formula & symmetry & system & method & computed energy gap [eV] \\
\hline
AuCrS2 & R-3m & +2% biaxial strain in the (10-10) plane, other dimensions held & mBEEF & 1.20 \\